According to r²SCAN molecular dynamics, the antimony recoil atom in AlSb (space group F-43m) (bonded to 4 Al, 144-atom cell at 0 K, kicked about 3° off [-1-1-1], 3° from pointing at a bonded neighbour, on a line that passes 0.1 Å from the Al atom 2.7 Å ahead, one trajectory after a recoil of 10.9 eV) has a number of aluminum vacancies remaining of 1, a number of antimony vacancies remaining of 0.00, a final count of defect atoms (interstitials + shifted atoms + antisites) of 1, a number of replacement atoms (excluding antisites) of 0.00 and a final displacement of the primary knock-on atom of 0.3 Å.